tetragonal Mn1 V8 (space group I4/mmm) / r²SCAN / volume 13 Å³ per atom
monoclinic Ag2 Au1 In2 Pd2 (space group C2/m) / r²SCAN / volume 18 Å³ per atom
monoclinic Li2 O16 S5 (space group C2/c) / r²SCAN / volume 13 Å³ per atom
tetragonal F2 Nd1 Pr1 S2 (space group P4mm) / r²SCAN / volume 18 Å³ per atom